First-principles data

## Ti$_{10}$Al$_3$Sb$_3$ [#189], tin on the antimony site, sublattice concentration 1/6
DFT (r2SCAN) results
substitution energy E$_{sub}$: 0.59 eV